crystal  case  functional  remark  lower limit of log10 of the uptake rate on Cu(111) over that on SiO2 (150 °C)  lower limit of log10 of the uptake rate on Cu(111) over that on SiO2 (250 °C)  lower limit of log10 of the uptake rate on Cu(111) over that on SiO2 (350 °C)  upper limit of log10 of the uptake rate on Cu(111) over that on SiO2 (150 °C)
clean Cu(111) vs. amorphous SiO2 with 4.1 OH/nm²  initial uptake of bis(cyclopentadienyl)dimethylhafnium with no inhibitor, partial pressure of the precursor: 10 Pa  transition-state theory on r2SCAN+rVV10 (no better than guessing on published processes)  this method missed its lab check on sticking probabilities; first steps on ideal surfaces, not a film's selectivity; one patch of a glass that a learned potential made; the limits are for a further step that takes 1 s or no time; the slab has a lower form; this approach missed its lab check on selectivity; uptake on Cu(111) may be too high  -6.3  -5.9  -5.4  -2.3